DFT results

| crystal | symmetry | case | theory | remark | result |
|---|---|---|---|---|---|
| CaCu2S2 | P-3m1 | - | rSCAN | doubtful: it includes the strain energy of another functional's geometry | formation energy -1.11 eV/atom |
| RuWTa$_{2}$ | Fm$\bar{3}$m | - | PBEsol | - | formation energy -0.27 eV/atom |
| ScIn2AlN4 | Cmmm | -1% uniaxial strain along [001] | TASK | - | calculated smallest direct gap 2.039 eV |
| Bi1 I6 In2 Rb1 | R3 | - | HISS | - | lowest optical phonon at the zone centre (negative if imaginary) 23.19 cm⁻¹ |
| In4GeS3 | I4/mmm | +2% uniaxial strain along [100], other dimensions held | PET-OMat-S (machine-learned potential) | without LO-TO splitting | highest zone-center phonon frequency 193 cm-1 |
| SnCu$_{2}$Ti | P4/mmm | - | r2SCAN | - | formation energy -0.12 eV/atom |
| InAl$_{2}$P$_{3}$ | P6$_{3}$22 | (10$\bar{1}$0)-plane biaxial strain: -2.4% | PET-OMAD-S (machine-learned potential) | - | energy relative to the unstrained cell 9.412 meV/atom; mean in-plane stress, positive in tension -3.627 GPa |
| MoTi$_{3}$CN$_{3}$ | R3m | - | LDA | - | calculated band gap 0.00 eV |